[HISS+SOC] CuIn4AlSe8 [P-42m]: calculated lowest direct band-gap energy E_dir = 1.726 eV, hole conductivity effective mass (directional harmonic mean) = 0.471 m_0
[BLYP] CaSe2 [I4/mcm]: calculated energy gap = 0.55 eV